- HfWC (P3m1), substitutional nitrogen on the carbon site, 1/9 substitution: PBEsol density of states within about 0.4 eV of the Fermi energy 0.396 states/eV per atom
- NbWGeSi3 (Pm), neutral niobium monovacancy (next to 2 Ge and 8 Si), 24-atom supercell: PBEsol density of states within about 0.4 eV of the Fermi energy 0.329 states/eV per atom
- Hf2ZrS5Te (P3m1): LDA (remark: doubtful) density of states within about 0.4 eV of the Fermi energy 0.152 states/eV per atom
- TiMoN2 (P-6m2), neutral Ti vacancy, 36-atom cell: r²SCAN density of states within about 0.4 eV of the Fermi energy 0.252 states/eV per atom
- Sn2Si3Ge3C2 (P3m1): PBE density of states within about 0.4 eV of the Fermi energy 0.194 states/eV per atom
- Ti3TlC (Pm-3m), neutral Tl vacancy, 35-atom cell: PBE density of states within about 0.4 eV of the Fermi energy 0.839 states/eV per atom
- Ti2TaHfSi4 (Pmmm): PBEsol density of states within about 0.4 eV of the Fermi energy 0.544 states/eV per atom
- aurostibite (AuSb2), substitutional bismuth on the antimony site, 12.5% Bi substitution: PBEsol density of states within about 0.4 eV of the Fermi energy 0.417 states/eV per atom
- LaHg (P4/mmm), substitutional zinc on the mercury site, +3% (001) epitaxial strain, dopant fraction 1/16: r²SCAN density of states within about 0.4 eV of the Fermi energy 1.082 states/eV per atom
- RhCoNi3 (Imm2): PBE density of states within about 0.4 eV of the Fermi energy 1.281 states/eV per atom, spin polarization around the Fermi energy -48.11 %, max. atomic spin moment m_s 1.807 μ_B
- TiMoSe4 (P-6m2), substitutional indium on the molybdenum site, 1/4 substitution: GFN1-xTB (tight binding) (remark: doubtful: it relaxed to a cell whose proportions differ from the given one's by over 8%) density of states within about 0.4 eV of the Fermi energy 0.973 states/eV per atom
- ZnAl2 (P-3m1): PBE density of states within about 0.4 eV of the Fermi energy 0.379 states/eV per atom
- HgIn (R-3m), substitutional silicon on the indium site, 6.25% Si-doped, under +2.4% (0001) epitaxial strain: AM05 density of states within about 0.4 eV of the Fermi energy 0.426 states/eV per atom
- HfZr3Mn8 (P3m1): r²SCAN density of states within about 0.4 eV of the Fermi energy 0.854 states/eV per atom, spin polarization around the Fermi energy 19.38 %, max. atomic spin moment m_s 2.224 μ_B
- TiVO4 (Cmmm), neutral vanadium on the titanium site, 24-atom supercell: PBEsol (remark: doubtful: the average over energy may be far from the value at the Fermi level itself, and can even change the other way) density of states within about 0.4 eV of the Fermi energy 0.458 states/eV per atom, spin polarization around the Fermi energy 83.77 %
- BePbAsP (R3m): r²SCAN density of states within about 0.4 eV of the Fermi energy 0.084 states/eV per atom
- TaMoN2 (P3), substitutional tin on the molybdenum site (site 2 of 3), 1/9 substitution: PBEsol density of states within about 0.4 eV of the Fermi energy 0.450 states/eV per atom
- Pt2GeSi (Pm), neutral germanium on the silicon site (site 4 of 4), 32-atom supercell: rev-vdW-DF2 density of states within about 0.4 eV of the Fermi energy 0.267 states/eV per atom
- TiWRh2 (P4/mmm), Mo substituting for W, 25% Mo: revPBE density of states within about 0.4 eV of the Fermi energy 0.920 states/eV per atom
- ZrCo6Ge6 (P-31m): PW91 density of states within about 0.4 eV of the Fermi energy 0.746 states/eV per atom
- CdZn5 (P-6m2), neutral zinc monovacancy (site 2 of 3), 24-atom supercell: PBE density of states within about 0.4 eV of the Fermi energy 0.292 states/eV per atom
- Sn2CGe (P3m1): PBE density of states within about 0.4 eV of the Fermi energy 0.224 states/eV per atom
- Nb2GeSe (Imm2): PBE density of states within about 0.4 eV of the Fermi energy 0.317 states/eV per atom
- B2 CoAl (Pm-3m): PBEsol (remark: doubtful) density of states within about 0.4 eV of the Fermi energy 0.447 states/eV per atom